Calculated properties

crystal; symmetry; method; energy separation between the two highest valence bands [eV]
La(OH)2Cl; Pnma, No. 62; DFT-r2SCAN; 0.00
Na2SrCdAs2; Pmc21, No. 26; r2SCAN+rVV10; 0.05
C13H16O4; P-1, No. 2; r2SCAN+rVV10; 0.22
Sr2ScSbO6; C2/m, No. 12; DFT-r2SCAN; 0.07
RbK2Cu3P2; R-3m, No. 166; DFT-r2SCAN; 0.00
KSrP; Pnma; r2SCAN+rVV10; 0.00
TlPbBr3; R3c, No. 161; r2SCAN+rVV10; 0.43
Y2H2Br3Cl; P3m1; r2SCAN+rVV10; 0.26
NaLa2BiO6; P21/c, No. 14; DFT-r2SCAN; 0.00
B2AsP; I-42d, No. 122; DFT-r2SCAN; 0.00
Rb2PbHg2Se4; C2/m, No. 12; r2SCAN+rVV10; 0.57
NO3Br; P212121; r2SCAN+rVV10; 0.10